Within r²SCAN, a phosphorus atom occupying a selenium lattice site (site 2 of 3) in WTaSSe$_3$ (P$\bar{3}$m1) (1 in 18) (remark: doubtful: it includes the strain energy of another functional's geometry) is found to have a substitution energy E$_{sub}$ of 1.41 eV. Within AM05, a lead atom occupying an indium lattice site in thortveitite-type In$_2$Si$_2$O$_7$ (1 in 6) (remark: doubtful: it includes the strain energy of another functional's geometry) is found to have a substitution energy E$_{sub}$ of 2.05 eV. Within r²SCAN, a neutral Ta vacancy in TaNb6Pd (I4/mmm) (32-atom cell) is found to have a mean radial displacement of the defect's first coordination shell (positive outward) of -0.030 Å and a maximum atomic displacement in the host lattice of 0.055 Å. Within MACE-MPA-0 (machine-learned potential), a chlorine atom occupying a sulfur lattice site (site 4 of 5) in Zn$_5$Cd$_2$S$_5$Se$_2$ (R3m) (1 in 15) is found to have a substitution energy E$_{sub}$ of -0.10 eV. The (100) surface of Cu2InAlS4 (I-42m) (8.1 Å film) was studied in r²SCAN, where its ionization energy equals 5.09 eV. Ir4Rh (I4/m) was studied in HSE06, where its density of states N(E) averaged over approximately E$_F$ ± 0.2 eV equals 0.808 states/eV per atom. Within BLYP, SnSi$_7$GeC (Cm) is found to have a calculated E$_g$ of 0.00 eV. YLaTe$_2$O$_2$ (Aea2) was studied in SCAN+rVV10, where its density of states N(E) averaged over approximately E$_F$ ± 0.4 eV equals 0.191 states/eV per atom.